Calculated properties

| Compound | System | Functional | Remark | Result |
|---|---|---|---|---|
| zircon-type hafnium orthosilicate | Bi-for-Hf substitution, charge state -1 | r2SCAN | such values missed their lab check; the frozen core may make Si's shifts 10 to 20% too large | initial-state Si 2p binding-energy shift from the perfect crystal (mean over 2 atoms 3.0 Å from the defect's centre) -0.47 eV; initial-state Si 2p binding-energy shift from the perfect crystal (one atom 3.7 Å from the defect's centre) -0.43 eV |
| β-silicon nitride | Au-for-Si substitution, charge state -3 | r2SCAN | such values missed their lab check; the frozen core may make Si's shifts 10 to 20% too large | initial-state Si 2p binding-energy shift from the perfect crystal (one atom 2.5 Å from the defect's centre) -1.67 eV; initial-state Si 2p binding-energy shift from the perfect crystal (one atom 2.7 Å from the defect's centre) -1.75 eV; initial-state Si 2p binding-energy shift from the perfect crystal (one atom 2.8 Å from the defect's centre) -1.78 eV; initial-state Si 2p binding-energy shift from the perfect crystal (one atom 3.1 Å from the defect's centre) -1.93 eV; initial-state Si 2p binding-energy shift from the perfect crystal (one atom 3.2 Å from the defect's centre) -1.91 eV; initial-state Si 2p binding-energy shift from the perfect crystal (one atom 3.3 Å from the defect's centre) -1.97 eV |
| 4H-silicon carbide | complex formed by a vanadium-for-Si substitution and a Mg-for-Si substitution, 4H, q = -1, Si site with 4 C at 1.88–1.89 Å and Si site with 4 C at 1.89–1.90 Å | r2SCAN | such values missed their lab check | initial-state Si 2p binding-energy shift from the perfect crystal (mean over 2 atoms 3.5 Å from the defect's centre) -0.61 eV; initial-state Si 2p binding-energy shift from the perfect crystal (mean over 3 atoms 4.1 Å from the defect's centre, the lower in value of 2 sorts there) -0.63 eV; initial-state Si 2p binding-energy shift from the perfect crystal (mean over 2 atoms 4.1 Å from the defect's centre, the higher in value of 2 sorts there) -0.11 eV; initial-state Si 2p binding-energy shift from the perfect crystal (one atom 4.4 Å from the defect's centre) -0.08 eV |